Holes in Cd4SiS6 (space group Cc) was studied in HSE06+SOC, where its peak thermoelectric power factor per relaxation time at 300 K equals 12 ×10¹⁰ W/(m K² s).